Compound, Space group, System, Theory, Remark, Result
Sn₂PdNi₂, P3m1, "(0001)-plane biaxial strain: +1.5%, cell clamped out of plane", PBEsol, -, "density of states within about 0.2 eV of the Fermi level 0.461 states/eV per atom; energy relative to the unstrained cell 7.472 meV/atom; mean in-plane stress, positive in tension 4.908 GPa"
CuIr₈, I4/mmm, -, PBEsol, -, density of states within about 0.2 eV of the Fermi level 1.103 states/eV per atom; shear modulus (Hill average) 184.9 GPa; Young's modulus (Hill average) 471.9 GPa; elastic constant C11 612.0 GPa; elastic constant C12 196.6 GPa; elastic constant C13 244.2 GPa
Co4In3Sn2Sb, P3m1, -, OFR2, -, density of states within about 0.2 eV of the Fermi level 0.826 states/eV per atom
AuSi4Sb2, C2/m, -, PBEsol, -, density of states within about 0.2 eV of the Fermi level 0.349 states/eV per atom
AuHf₄GeC₂, P6̄m2, under biaxial strain of +3% in the (0001) plane, PBEsol, -, "density of states within about 0.2 eV of the Fermi level 0.470 states/eV per atom; energy relative to the unstrained cell 26.78 meV/atom; mean in-plane stress, positive in tension 8.522 GPa"
GaNi₅P, P4/mmm, under biaxial strain of +2% in the (100) plane, PBEsol, -, "density of states within about 0.2 eV of the Fermi level 0.196 states/eV per atom; energy relative to the unstrained cell 7.966 meV/atom; mean in-plane stress, positive in tension 5.529 GPa"
Si₄CN₃, Cmmm, -, HSE06, -, density of states within about 0.2 eV of the Fermi level 0.208 states/eV per atom
HgSnS₂, R3̄m, at a pressure of 1.5 GPa, r2SCAN+rVV10, -, density of states within about 0.2 eV of the Fermi level 0.335 states/eV per atom; mean Fermi velocity 5.594 10⁵ m/s
SnGeSe₃, P3̄1m, -, r2SCAN+rVV10, -, density of states within about 0.2 eV of the Fermi level 0.406 states/eV per atom; shear modulus (Hill average) 14.04 GPa; Young's modulus (Hill average) 36.60 GPa; elastic constant C11 76.26 GPa; elastic constant C12 31.46 GPa; elastic constant C13 14.68 GPa
HfV2SiC4, P3m1, at 16 GPa, HSE06, -, density of states within about 0.2 eV of the Fermi level 0.322 states/eV per atom
Co₂TaB₄, Immm, -, BLYP, -, density of states within about 0.2 eV of the Fermi level 0.318 states/eV per atom
SnPbGePAs, P1, -, PBEsol, doubtful: it relaxed to a cell whose proportions differ from the given one's by over 8%, density of states within about 0.2 eV of the Fermi level 0.201 states/eV per atom; shear modulus (Hill average) 12.08 GPa; Young's modulus (Hill average) 33.41 GPa; Poisson's ratio (Hill average) 0.382; longitudinal speed of sound in a polycrystal 3.133 km/s; transverse speed of sound in a polycrystal 1.367 km/s
Ti₂TaSiC₄, P3m1, -, MS1, -, density of states within about 0.2 eV of the Fermi level 0.326 states/eV per atom
CeNi2P2, I4/mmm, +1.6% biaxial strain in the (100) plane, r2SCAN-L, "doubtful: the average over energy may be far from the value at the Fermi level itself, and can even change the other way", density of states within about 0.2 eV of the Fermi level 1.238 states/eV per atom
Al₂Ru₃Si, Cmmm, "(100)-plane biaxial strain: +4.5%, cell clamped out of plane", r2SCAN+rVV10, -, density of states within about 0.2 eV of the Fermi level 0.620 states/eV per atom
MoAlN₂, P3̄m1, -, PBEsol, -, density of states within about 0.2 eV of the Fermi level 0.283 states/eV per atom; mean Fermi velocity 6.294 10⁵ m/s
FeTi₃Te₆, R3̄, -, LDA, -, density of states within about 0.2 eV of the Fermi level 0.674 states/eV per atom
Ti2ZrRuN4, P-6m2, -, WC, -, density of states within about 0.2 eV of the Fermi level 0.690 states/eV per atom
1T-TiTe₂, -, -, rev-vdW-DF2, -, density of states within about 0.2 eV of the Fermi level 0.501 states/eV per atom; mean Fermi velocity 4.143 10⁵ m/s; shear modulus (Hill average) 23.08 GPa; Young's modulus (Hill average) 56.82 GPa; elastic constant C11 83.09 GPa; elastic constant C12 21.37 GPa
CeMnCuGe2, I-4m2, -, PBEsol, "doubtful: the average over energy may be far from the value at the Fermi level itself, and can even change the other way", density of states within about 0.2 eV of the Fermi level 1.893 states/eV per atom; spin polarisation near the Fermi level 32.99 %
IrW₃, Pm3̄n, -, HSE06, -, density of states within about 0.2 eV of the Fermi level 0.616 states/eV per atom
MgLa2NiIn, P4/mmm, -, PBEsol+SOC, -, density of states within about 0.2 eV of the Fermi level 0.838 states/eV per atom
Ir2NiAg3, C2/m, -, r2SCAN, -, density of states within about 0.2 eV of the Fermi level 1.141 states/eV per atom
Sn₆AuCu₃, R3̄m, uniaxial [0001] strain of -3%, vdW-DF2, -, density of states within about 0.2 eV of the Fermi level 0.413 states/eV per atom
CoRu₇, Fm3̄m, -, mBEEF, -, density of states within about 0.2 eV of the Fermi level 0.979 states/eV per atom
Ga₂Y₂Se, R3̄m, "(0001)-plane biaxial strain: +3%, cell clamped out of plane", PBEsol, -, "density of states within about 0.2 eV of the Fermi level 0.268 states/eV per atom; energy relative to the unstrained cell 24.09 meV/atom; mean in-plane stress, positive in tension 5.716 GPa"
IrLa₂Ba, R3̄m, at the lattice parameters of BaLa₂Co, PBEsol, -, density of states within about 0.2 eV of the Fermi level 0.960 states/eV per atom; mean Fermi velocity 3.136 10⁵ m/s; shear modulus (Hill average) 10.22 GPa; Young's modulus (Hill average) 27.26 GPa; elastic constant C11 54.46 GPa; elastic constant C12 18.23 GPa
Pt₂TaS₃Se₃, Cm, under biaxial strain of +2.4% in the (100) plane, HSE06+D3(BJ), -, density of states within about 0.2 eV of the Fermi level 0.302 states/eV per atom
Al₃Ru₂Nb, P4/mmm, -, r2SCAN, -, density of states within about 0.2 eV of the Fermi level 0.665 states/eV per atom
2H-NbS₂, -, -, GFN1-xTB (tight binding), doubtful: it relaxed to a cell whose proportions differ from the given one's by over 8%, density of states within about 0.2 eV of the Fermi level 1.395 states/eV per atom
SrBa3Au4, P3m1, -, LDA, -, density of states within about 0.2 eV of the Fermi level 0.629 states/eV per atom
Fe6PtPdNi2, P4mm, -4.5% biaxial strain in the (001) plane, r2SCAN, -, density of states within about 0.2 eV of the Fermi level 0.632 states/eV per atom; spin polarisation near the Fermi level -55.87 %; largest spin moment on one atom 2.980 μB